Compound & Symmetry & Case & experiment & Method & Ionization potential [eV] \\
\hline
rh-In₂O₃ (0001) surface & - & 12.1 Å slab & In2O3 (Ia-3): ionisation energy 8.15 eV & PBE & 6.38 \\
HgZnSeTe (11-20) surface & P3m1 & 4.3 Å slab & - & PBEsol & 5.56 \\
Ga3PAs2 & P63mc & (10-10) surface, 10.2 Å film & - & PBE+D3 & 4.91 \\
InGaSb2 & P3m1 & (11-20) surface, 6.7 Å film & - & PBEsol & 4.92 \\